Computed values

According to DFT (r2SCAN), diffusion of the pair of substitutional As and a vacancy on Si sites along the Σ19 (331)[1-10] symmetric tilt grain boundary in diamond-cubic Si (charge 0) (remark: not checked against measurements) has an E_seg vs. the same defect in bulk Si (negative = bound) of -0.99 eV.